{"formula": "tetragonal NiCo2O4 (nickel cobaltite)", "sg": "I41/amd, tetragonal", "case": "Pt_Ni, 1/4 substitution", "xc": "BEEF-vdW", "density of states N(E) averaged over approximately EF ± 0.4 eV [states/eV per atom]": 0.568, "spin polarisation near the Fermi level [%]": -46.43, "net spin magnetization integrated over the cell [μB]": 7.915, "maximum spin magnetic moment on a single atom [μB]": 1.342}